Calculated properties

Q: What does GGA-PBEsol give for AlVC2 [#156] (+2% biaxial strain in the (0001) plane, other dimensions held)?
A: The electronic DOS in a window of about ±0.2 eV centered on the Fermi energy is 0.287 states/eV per atom and the average in-plane stress (σ_xx + σ_yy)/2 (tensile > 0) is 9.437 GPa.

Task: estimate the PBE+SOC result for RhAl (rhodium aluminide) [#221] (on the lattice of NiAl).
Answer: electronic DOS in a window of about ±0.2 eV centered on the Fermi energy 0.218 states/eV per atom and Fermi velocity averaged over the Fermi surface 6.395 10⁵ m/s

Task: estimate the GGA-PBE result for NbIr [P4/mmm].
Answer: electronic DOS in a window of about ±0.2 eV centered on the Fermi energy 0.823 states/eV per atom, Fermi velocity averaged over the Fermi surface 6.102 10⁵ m/s, ħω_p (directional average) 7.708 eV, unscreened plasma energy in the basal plane 7.757 eV, intraband plasma energy for polarisation parallel to the c axis 7.610 eV and directionally averaged resistivity–mean free path product 5.889 10⁻¹⁶ Ω m²

Q: What does r²SCAN give for KIn2CSb [P4mm] (+3% biaxial strain in the (001) plane, other dimensions held)?
A: The electronic DOS in a window of about ±0.2 eV centered on the Fermi energy is 0.321 states/eV per atom and the average in-plane stress (σ_xx + σ_yy)/2 (tensile > 0) is 2.425 GPa.

Q: What does GGA-PBEsol give for CsCl-type CuZr?
A: The electronic DOS in a window of about ±0.2 eV centered on the Fermi energy is 1.370 states/eV per atom and the Fermi velocity averaged over the Fermi surface is 2.975 10⁵ m/s.

Task: estimate the GGA-PBEsol result for RuCoSi2 [#4].
Answer: electronic DOS in a window of about ±0.2 eV centered on the Fermi energy 0.588 states/eV per atom, spin polarisation near the Fermi level -12.88 % and max. atomic spin moment m_s 0.587 μB

Q: What does TPSS give for IrRhCo2 [#8] (-2% uniaxial strain along [010])?
A: The electronic DOS in a window of about ±0.2 eV centered on the Fermi energy is 1.417 states/eV per atom, the Fermi velocity averaged over the Fermi surface is 3.015 10⁵ m/s, the spin polarisation near the Fermi level is -0.56 % and the max. atomic spin moment m_s is 1.310 μB.

Q: What does GGA-PBE give for Mn2Ir4HgGe [#166]?
A: The electronic DOS in a window of about ±0.2 eV centered on the Fermi energy is 0.595 states/eV per atom, the spin polarisation near the Fermi level is 87.00 % and the max. atomic spin moment m_s is 3.416 μB.

Task: estimate the GGA-PBE result for SiSn [P-3m1].
Answer: electronic DOS in a window of about ±0.2 eV centered on the Fermi energy 0.288 states/eV per atom

Task: estimate the LAK result for ErZnPb [#216] (remark: not the ground state).
Answer: electronic DOS in a window of about ±0.2 eV centered on the Fermi energy 1.555 states/eV per atom, Fermi velocity averaged over the Fermi surface 1.868 10⁵ m/s, spin polarisation near the Fermi level -72.17 % and max. atomic spin moment m_s 2.635 μB

Task: estimate the r²SCAN result for InY6Li [P-6m2].
Answer: electronic DOS in a window of about ±0.2 eV centered on the Fermi energy 1.233 states/eV per atom

Task: estimate the LAK result for V2Se5 [I4/mmm] (at 1.5 GPa).
Answer: electronic DOS in a window of about ±0.2 eV centered on the Fermi energy 0.654 states/eV per atom